| crystal | space group | case | theory | result |
|---|---|---|---|---|
| TaVMoIr | F-43m | - | PET-OMat-S (machine-learned potential) | formation enthalpy -0.34 eV/atom |
| W3Ir | Pm-3n | - | r2SCAN+SOC | electronic density of states near the Fermi level (within about 0.2 eV) 0.948 states/eV per atom |
| orthorhombic Cs2Pb2I2Cl3Br | Amm2 | shear strain of +1.8% between the [100] and [001] directions | DFT-r2SCAN | lowest Γ-point phonon frequency excluding acoustic modes (imaginary reported as negative) 12.22 cm^-1 |
| Ca6MgCd3Ga2 | I4mm | - | r2SCAN+D3(BJ) | mean atomic volume 26.3 Å^3/atom |
| tetragonal W4MoC4 | I4/m | in the Ta4MoC4 lattice | DFT-HSE06 | electronic density of states near the Fermi level (within about 0.2 eV) 0.390 states/eV per atom |
| ScGeSbS4 | R3m | - | rVV10 | incompressibility 39 GPa |
| trigonal MgCd3S3Se | P3m1 | - | SCAN | mean atomic volume 25.4 Å^3/atom |
| orthorhombic BaSr2CaO4 | Cmmm | ε_biax = -1.6% in the (001) plane | MS2 | E(ε) − E(0) 5.078 meV atom⁻¹; average in-plane stress (tensile positive) -2.993 GPa |
| rhombohedral GaAl4P2As3 | R3m | - | DFT-PBEsol | effective mass of electrons 0.33 m0 |
| rhombohedral cadmium cyanamide (CdCN2) | R-3m | shear strain of +3.6% between the [11-20] and [1-100] directions | DSH | theoretical smallest valence-to-conduction band gap at the same k-point 4.508 eV |
| In2Al5As5P2 | R3m | - | DFT-PBEsol | theoretical bandgap energy 0.87 eV |
| TaNbPt2 | C2/m | - | DFT-r2SCAN | mean atomic volume 16.2 Å^3/atom |